Computed values

When Mo2PtS3Se3 (P3m1) is calculated with DFT (LDA), the mean density of states in a window of roughly ±0.2 eV centred on EF is 0.280 states/eV per atom.

When AlCu3 (I4/mmm) is calculated with DFT-r2SCAN, the E_form is -0.20 eV/atom. When AlCu3 (phase not stated) is measured, the formation enthalpy is -16.8 kcal/mol (298 K).

We ran PBEsol+DMFT on Ni2Fe3Ta (Fmm2) and found that its largest persistent d-electron local moment in the paramagnet is 2.237 μB and its largest instantaneous d-shell moment m_inst is 2.592 μB.

We ran HISS on ordered FrBa0.5Sr0.5F3 (Fm-3m) (+1% isotropic strain within the (111) plane) and found that its minimum optical phonon frequency ω_min at the Γ point (imaginary modes negative) is -67.24 cm^-1.

We ran DFT-PBEsol on AgCdAsS4 (I-4) and found that its calculated band gap is 1.26 eV.

When ordered Al0.5Ga0.5PO4 (C2) is calculated with PBE0, the mean atomic volume is 15.2 Å3/atom.

When As2S2Se (R3m) is calculated with MACE-MPA-0+D3(BJ) (machine-learned potential), the Hill shear modulus is 14.71 GPa, the isotropic Young's modulus in the Voigt–Reuss–Hill (VRH) scheme is 38.84 GPa, the stiffness matrix element C11 is 90.56 GPa, the stiffness matrix element C12 is 30.30 GPa, the stiffness matrix element C13 is 17.11 GPa and the stiffness matrix element C33 is 41.83 GPa.

We ran MACE-MPA-0 (machine-learned potential) on SmIr2Sn2 (I4/mmm) and found that its mean atomic volume is 21.6 Å3/atom.